Calculated properties

An O atom (bonded to 2 In, 1 Ga and 1 Zn; 2.87 Å from the defect) at an O vacancy holding one H (charge -1; as H on metal; the missing O was bonded to 2 In, 1 Ga and 1 Zn; nearest metals Zn at 2.1 Å, Ga at 2.2 Å, In at 2.6 Å, Ga at 3.2 Å and In at 3.2 Å) in low-density non-crystalline InGaZnO4 (mass density 4.75 g/cm³) was studied in r²SCAN (remark: such values missed their lab check; a learned potential made the glass; it may ionize in a larger cell; metals trap two of the electrons, and in HSE06 such forms are almost never as stable as charge +1; includes a lasting rearrangement of the glass), where its ¹⁷O C_Q equals 2.89 MHz and its EFG asymmetry parameter η equals 0.53.
a neutral Xe atom interacting with a neutral Tl atom in vacuum (energies in the center-of-mass system, classical scattering by the repulsive branch of the lowest state identified) was studied in scalar-relativistic Hartree-Fock (remark: not checked against measurements), where its momentum-transfer cross section at 100 eV equals 6.39 Å², its momentum-transfer cross section at 300 eV equals 4.10 Å², its momentum-transfer cross section at 1000 eV equals 2.38 Å² and its momentum-transfer cross section at 3000 eV equals 1.32 Å².